compound & space group & theory & remark & net magnetic moment [μB/atom] \\
\hline
PdRb2Te2 & #71 & r2SCAN+rVV10 & - & 0.00 \\
ThGe & #194 & r²SCAN & - & 0.00 \\
V5FeCoN7 & #156 & r²SCAN & the magnetic order is undecided & 0.22 \\
Mn2IrAu & P4/mmm & r²SCAN & - & 0.00 \\
WLi3Cs2As3Se & #14 & r²SCAN & - & 0.00 \\
Sn4Au3Mn & #64 & r²SCAN & - & 0.00 \\
BiSn16Be8Mg8P31 & #1 & r2SCANh & - & 0.00 \\
MgK4Te3 & #4 & r2SCAN+rVV10 & - & 0.00 \\
ordered Ba0.5Ca0.5Th5P6 & #194 & r²SCAN & - & 0.00 \\
RhIrSb & Pnma & r²SCAN & - & 0.00 \\
AlAgP2S6 & #5 & r²SCAN & - & 0.00 \\
Ta4S9 & #51 & r2SCAN+rVV10 & - & 0.00 \\
CsB2C12 & #175 & r²SCAN & - & 0.00 \\
WTi3N5 & #160 & r²SCAN & - & 0.00 \\
TlSi9 & #166 & r2SCAN+rVV10 & - & 0.00 \\
WBaSe4 & #62 & HSE & - & 0.00 \\